1. amorphous InGaZnO4 of low density (5.53 g/cm³), O atom (bonded to 1 In, 1 Ga and 1 Zn at 1.81 to 2.16 Å), defect-free, quenched sample 1: HSE06 on r2SCAN geometries (remark: such values missed their lab check; a learned potential made the glass; the sign means little, as η is near 1) ¹⁷O quadrupole coupling constant (C_Q) -3.54 MHz